{"compound": "monoclinic Cu2CdZrO4", "space_group": "P2/c", "method": "r²SCAN", "ρ [g/cm^3]": 5.79, "energy above the convex hull of competing phases [meV atom⁻¹]": 73, "cohesive energy Ec [eV per atom]": 5.08}
{"compound": "orthorhombic ZnMo2O4", "space_group": "Pbcm", "method": "r²SCAN+U", "ρ [g/cm^3]": 6.18}